In2O3(111) (bixbyite, Ia-3, fluorinated surface, 3.4 F/nm²), top In atom (originally bonded to 3 O and 3 F) carrying 1 N2H4, 1.78 nm² slab cell | r2SCAN+rVV10 (remark: a state may be metastable) | QTAIM charge of the In atom: 1.94 e | total ligand charge by Bader partitioning: 0.20 e | outward displacement of the In atom: 0.21 Å | shortest In–surface bond length: 2.12 Å | number of remaining In–surface bonds: 6